DFT results

Task: estimate the PBEsol result for tetragonal Mn2Ni12AlCd (space group #139).
Answer: E_f -0.12 eV/atom

Q: What does WC give for hexagonal CsSnSb (space group #186) (remark: doubtful: it includes the strain energy of another functional's geometry)?
A: The E_f is -0.45 eV/atom.

Q: What does MACE-MPA-0+D3(BJ) (machine-learned potential) give for orthorhombic GeO2 (space group #62)?
A: The E_f is -1.78 eV/atom.
Experiment gives GeO2 (phase not stated) a formation enthalpy of -138.7 kcal/mol, or -2.005 eV/atom (crystalline).

Q: What does optPBE-vdW give for monoclinic ordered Ga0.4Al0.3In0.3P0.4Sb0.6 (space group #8) (remark: doubtful: it includes the strain energy of another functional's geometry)?
A: The E_f is -0.21 eV/atom.

Q: What does PBEsol give for triclinic Al4B2N2As3P (space group #1)?
A: The E_f is -0.47 eV/atom.

Task: estimate the LDA result for hexagonal Fe6In2B (space group #189).
Answer: E_f 0.06 eV/atom

Q: What does HSE06 give for hexagonal Sr5CaSe6 (space group #189)?
A: The E_f is -2.13 eV/atom.

Q: What does r²SCAN give for triclinic Mg3Mn2SnBr18 (space group #2)?
A: The E_f is -1.14 eV/atom.

Task: estimate the r²SCAN result for hexagonal Cs3As (space group #185).
Answer: E_f -0.43 eV/atom

Q: What does r2SCAN+D3(BJ) give for triclinic Y6C3Br4Cl2 (space group #2)?
A: The E_f is -1.78 eV/atom.

Q: What does r²SCAN give for tetragonal ordered Cs0.5K1.5TeCl4I2 (space group #115)?
A: The E_f is -1.29 eV/atom.

Task: estimate the LDA result for trigonal Zn2Al3 (space group #164) (remark: doubtful: it includes the strain energy of another functional's geometry).
Answer: E_f 0.05 eV/atom

Task: estimate the PET-OMat-S (machine-learned potential) result for hexagonal ordered Ta0.5Nb0.5Pd3 (space group #187).
Answer: E_f -0.43 eV/atom

Q: What does r²SCAN give for monoclinic MgZn5O6 (space group #12)?
A: The E_f is -1.77 eV/atom.

Q: What does PBEsol give for orthorhombic Hf3Co2CuAu2 (space group #40)?
A: The E_f is -0.45 eV/atom.

Task: estimate the r2SCAN+D4 result for a sheet of MgAl2Se4 (space group R-3m) (1 layer) (remark: doubtful: it includes the strain energy of another functional's geometry).
Answer: E_f -1.12 eV/atom

Q: What does PBEsol give for orthorhombic Ni3Al (space group #59)?
A: The E_f is -0.42 eV/atom.
Experiment gives Ni3Al (Pm-3m) a formation enthalpy of -0.3967 eV/atom.

Q: What does r²SCAN give for Mg6SSe5 (space group C2/m)?
A: The E_f is -1.49 eV/atom.

Q: What does r²SCAN give for TiVC (space group I-4m2)?
A: The E_f is -0.61 eV/atom.

Q: What does PBEsol give for RuCoNi (space group C2/m)?
A: The E_f is 0.13 eV/atom.

Task: estimate the r²SCAN result for monoclinic ordered Al0.75Ga0.25O (space group #5).
Answer: E_f -2.41 eV/atom

Q: What does r2SCAN+SOC give for monoclinic Tc2P3 (space group #12) (remark: doubtful: it includes the strain energy of another functional's geometry)?
A: The E_f is -0.60 eV/atom.

Task: estimate the r²SCAN result for Cu2HgGeTe2S2 (space group Fmm2).
Answer: E_f -0.22 eV/atom

Task: estimate the r2SCAN+rVV10 result for orthorhombic ZrTi2Co2Si3 (space group #63) (remark: doubtful: it includes the strain energy of another functional's geometry).
Answer: E_f -0.79 eV/atom

Task: estimate the AM05 result for tetragonal CaZr4Zn5 (space group #123) (remark: doubtful: it includes the strain energy of another functional's geometry).
Answer: E_f -0.22 eV/atom

Task: estimate the r²SCAN result for monoclinic InGa5Te4S2 (space group #8) (remark: doubtful: it includes the strain energy of another functional's geometry).
Answer: E_f -0.51 eV/atom

Task: estimate the PET-OMat-S (machine-learned potential) result for Rb4Li4SeSTe2 (space group I4mm).
Answer: E_f -1.11 eV/atom

Task: estimate the r²SCAN result for Sr2TeSe5 (space group Cmm2).
Answer: E_f -1.13 eV/atom

Q: What does rev-vdW-DF2 give for cubic PtSbTe (space group #198) (remark: doubtful: it includes the strain energy of another functional's geometry)?
A: The E_f is -0.38 eV/atom.

Q: What does PBEsol give for orthorhombic CdHg2S3 (space group #36)?
A: The E_f is -0.32 eV/atom.

Q: What does optB88-vdW give for PtCu6 (space group R-3m) (remark: doubtful: it includes the strain energy of another functional's geometry)?
A: The E_f is -0.01 eV/atom.

Q: What does r2SCAN+D3(BJ) give for a two-dimensional crystal of rhombohedral TiVSnS6 (space group #146) (1 monolayer)?
A: The E_f is -0.89 eV/atom.